First-principles data

| Crystal | System | Functional | Remark | Band velocity at the Fermi surface normalized to the undoped band's (corrected for the dopant array's band folding) | Spectral weight of the unfolded band at the Fermi surface [%] | Br contribution to the band at the Fermi level [%] | pre-doping band weight on the replaced atom at E_F [%] |
|---|---|---|---|---|---|---|---|
| Br-doped ZnO (P63mc, 2.78% of O sites substituted, 1.2×10²¹ cm⁻³) | without spin-orbit coupling, periodic arrangement of neutral dopant atoms, undoped bulk r2SCAN cell dimensions | r²SCAN | not checked against measurements | 1 | 96 | 1.2 | 1.6 |